Crystal & Symmetry & Functional & Result \\
\hline
orthorhombic strontium magnesium telluride (Sr2MgTe3) & Pnma & r²SCAN+rVV10 & distance between the nearest magnesium and tellurium atoms 2.74 Å; distance between the nearest strontium and tellurium atoms 3.30 Å \\
monoclinic C10H12N2O3 & P21 & r²SCAN+rVV10 & distance between the nearest hydrogen and oxygen atoms 0.97 Å; distance between the nearest hydrogen and nitrogen atoms 1.02 Å; distance between the nearest carbon and hydrogen atoms 1.08 Å; distance between the nearest carbon and oxygen atoms 1.23 Å; minimum C–C interatomic distance 1.39 Å \\
hexagonal Zr-Rh-Al compound ZrRhAl & P-62m & r2SCAN meta-GGA & distance between the nearest rhodium and aluminum atoms 2.53 Å; distance between the nearest zirconium and rhodium atoms 2.78 Å \\
orthorhombic La-Co-Zn compound LaCo6Zn6 & Immm & r2SCAN meta-GGA & minimum Co–Co interatomic distance 2.44 Å; distance between the nearest cobalt and zinc atoms 2.50 Å; minimum Zn–Zn interatomic distance 2.51 Å; distance between the nearest lanthanum and zinc atoms 2.97 Å \\
Ti2Rh3Sn2 & R3m & r2SCAN meta-GGA & distance between the nearest rhodium and tin atoms 2.64 Å; distance between the nearest titanium and rhodium atoms 2.65 Å \\
monoclinic Ca2(O2)Cl2 & C2/m & r²SCAN+rVV10 & minimum O–O interatomic distance 1.49 Å; distance between the nearest calcium and oxygen atoms 2.38 Å; distance between the nearest calcium and chlorine atoms 2.70 Å \\
orthorhombic barium silver phosphide (Ba2Ag3P4) & Ibam & r2SCAN meta-GGA & minimum P–P interatomic distance 2.19 Å; distance between the nearest silver and phosphorus atoms 2.56 Å; distance between the nearest barium and phosphorus atoms 3.33 Å \\
triclinic Ra2Fe(HP2O7)(P2O7) & P1 & r²SCAN+U & distance between the nearest hydrogen and oxygen atoms 1.04 Å; distance between the nearest phosphorus and oxygen atoms 1.50 Å; distance between the nearest iron and oxygen atoms 1.99 Å; distance between the nearest radium and oxygen atoms 2.75 Å \\
SrPdZn & P-6m2 & r2SCAN meta-GGA & distance between the nearest palladium and zinc atoms 2.53 Å; distance between the nearest strontium and palladium atoms 3.33 Å \\
trigonal thallium yttrium magnesium bromide (TlYMgBr6) & P-31c & r²SCAN+rVV10 & distance between the nearest magnesium and bromine atoms 2.68 Å; distance between the nearest yttrium and bromine atoms 2.79 Å; distance between the nearest thallium and bromine atoms 3.26 Å \\
orthorhombic cobalt arsenide (Co3As) & Cmcm & r2SCAN meta-GGA & distance between the nearest cobalt and arsenic atoms 2.33 Å; minimum Co–Co interatomic distance 2.40 Å \\
cubic Sc-Mg-Fe compound Sc4MgFe & F-43m & r2SCAN meta-GGA & distance between the nearest scandium and iron atoms 2.60 Å; minimum Mg–Mg interatomic distance 2.96 Å; distance between the nearest scandium and magnesium atoms 3.07 Å \\
orthorhombic Ca-La-Pd-Pt compound CaLaPdPt & Amm2 & r2SCAN meta-GGA & distance between the nearest palladium and platinum atoms 2.87 Å; distance between the nearest lanthanum and platinum atoms 2.99 Å; distance between the nearest calcium and palladium atoms 3.04 Å \\
KAm2NbO6 & C2/m & r2SCAN meta-GGA & distance between the nearest niobium and oxygen atoms 1.83 Å; distance between the nearest americium and oxygen atoms 2.31 Å; distance between the nearest potassium and oxygen atoms 2.59 Å \\
orthorhombic La-Pd compound La3Pd & Pnma & r2SCAN meta-GGA & distance between the nearest lanthanum and palladium atoms 2.98 Å \\
tetragonal barium bismuth antimonide (Ba2BiSb2) & P4/mbm & r²SCAN+rVV10 & minimum Sb–Sb interatomic distance 2.96 Å; distance between the nearest bismuth and antimony atoms 3.36 Å; distance between the nearest barium and antimony atoms 3.48 Å \\
orthorhombic Nb-Co-Ru compound NbCoRu2 & Amm2 & r2SCAN meta-GGA & distance between the nearest cobalt and ruthenium atoms 2.63 Å; minimum Ru–Ru interatomic distance 2.63 Å; distance between the nearest niobium and cobalt atoms 2.66 Å; distance between the nearest niobium and ruthenium atoms 2.67 Å \\
orthorhombic silver chromium hafnium selenide (AgCrHfSe4) & Imma & r2SCAN meta-GGA & distance between the nearest silver and selenium atoms 2.57 Å; distance between the nearest chromium and selenium atoms 2.58 Å; distance between the nearest hafnium and selenium atoms 2.67 Å \\
orthorhombic C10H10AgF6N4PS & P21212 & r²SCAN+rVV10 & distance between the nearest carbon and hydrogen atoms 1.08 Å; distance between the nearest carbon and nitrogen atoms 1.33 Å; distance between the nearest phosphorus and fluorine atoms 1.61 Å; distance between the nearest carbon and sulfur atoms 1.82 Å; distance between the nearest silver and nitrogen atoms 2.30 Å \\
BaSr2LaPd & P4/mmm & r2SCAN meta-GGA & distance between the nearest lanthanum and palladium atoms 2.84 Å; distance between the nearest strontium and palladium atoms 3.13 Å; distance between the nearest barium and strontium atoms 4.23 Å \\
tetragonal barium platinum silver antimonide (BaPtAgSb2) & P4/nmm & r²SCAN+rVV10 & distance between the nearest platinum and antimony atoms 2.67 Å; distance between the nearest silver and antimony atoms 2.87 Å; distance between the nearest barium and antimony atoms 3.60 Å \\
orthorhombic LaClF2 & Cmcm & r2SCAN meta-GGA & distance between the nearest lanthanum and fluorine atoms 2.44 Å; distance between the nearest lanthanum and chlorine atoms 2.92 Å \\
monoclinic barium indium nitride (Ba10In2N3) & C2/m & r²SCAN+rVV10 & distance between the nearest barium and nitrogen atoms 2.62 Å; distance between the nearest barium and indium atoms 3.69 Å \\
rhombohedral W-Mn-Fe compound W2Mn3Fe & R-3m & r2SCAN meta-GGA & distance between the nearest manganese and iron atoms 2.38 Å; distance between the nearest tungsten and manganese atoms 2.79 Å \\